hexagonal Rb₂GeF₆ in P6₃mc, #186, neutral interstitial rubidium (Rbᵢ), 36-atom cell, from the pure elements by r²SCAN -> formation enthalpy 1.62 eV
monoclinic ordered In₀.₃₇₅Ga₀.₆₂₅As in Pm, #6, neutral vacancy on the indium sublattice (VIn) (site 1 of 3), 32-atom cell, from the pure elements by GGA-PBEsol (remark: doubtful) -> formation enthalpy 2.86 eV
orthorhombic ReTa₃Se₈ in Imm2, #44, neutral vacancy on the selenium sublattice (VSe) (site 3 of 4), 24-atom cell, from the pure elements by optPBE-vdW (remark: doubtful: it includes the strain energy of another functional's geometry) -> formation enthalpy 2.39 eV
monoclinic Sn₆Pt₅Mg₄ in Cm, #8, neutral magnesium antisite on the platinum site (MgPt) (site 4 of 5), 45-atom cell, from the pure elements by HSE (remark: doubtful: it includes the strain energy of another functional's geometry) -> formation enthalpy 2.71 eV
trigonal Mg₂CaPAs in P3m1, #156, neutral vacancy on the calcium sublattice (VCa), 45-atom cell, from the pure elements by GGA-PBEsol -> formation enthalpy 5.14 eV
rhombohedral Au₂GeSb in R-3m, #166, neutral vacancy on the gold sublattice (VAu), 28-atom cell, from the pure elements by r²SCAN -> formation enthalpy 0.31 eV
YRhAuAg in Pmmm, neutral Rh vacancy, 32-atom cell, from the pure elements by r²SCAN -> formation enthalpy 1.54 eV
trigonal Cd₃STe₂ in P3m1, #156, neutral vacancy on the cadmium sublattice (VCd) (site 4 of 6), 48-atom cell, from the pure elements by GGA-PBEsol (remark: doubtful) -> formation enthalpy 1.91 eV
monoclinic Al₉WNbTi in Cm, #8, neutral vacancy on the aluminum sublattice (VAl) (next to 8 Al, 3 Ti and 1 W), 36-atom cell, from the pure elements by PET-OMat-S (machine-learned potential) -> formation enthalpy 1.96 eV
tetragonal W₃V₂Ta in P4/mmm, #123, neutral carbon at an interstitial site (Cᵢ), 24-atom cell, from the pure elements by HSE (remark: doubtful: it includes the strain energy of another functional's geometry) -> formation enthalpy -0.82 eV
monoclinic PtGeS₂Se in C2/m, #12, neutral germanium antisite on the selenium site (GeSe), 30-atom cell, from the pure elements by LDA (remark: doubtful: it includes the strain energy of another functional's geometry) -> formation enthalpy 1.50 eV
rhombohedral Al₃GaCo₃ in R-3m, #166, neutral gallium antisite on the cobalt site (GaCo), 28-atom cell, from the pure elements by r²SCAN (remark: doubtful) -> formation enthalpy 1.86 eV
tetragonal VY₂AsO₈ in I-4m2, #119, neutral vacancy on the yttrium sublattice (v_Y) (site 1 of 2), 36-atom cell, from the pure elements by HSE (remark: doubtful: it includes the strain energy of another functional's geometry) -> formation enthalpy 17.29 eV
orthorhombic InIrSc₂O₈ in Cmmm, #65, neutral lithium at an interstitial site (Liᵢ), 24-atom cell, from the pure elements by HSE (remark: doubtful: it includes the strain energy of another functional's geometry) -> formation enthalpy -3.42 eV
tetragonal Zn₃PtLa₄ in P4/mmm, #123, neutral vacancy on the platinum sublattice (VPt), 32-atom cell, from the pure elements by SG4 (remark: doubtful: it includes the strain energy of another functional's geometry) -> formation enthalpy 2.20 eV
AlTa₂C MAX phase, neutral vacancy on the aluminum sublattice (VAl), 32-atom cell, from the pure elements by LDA (remark: doubtful: it includes the strain energy of another functional's geometry) -> formation enthalpy 3.42 eV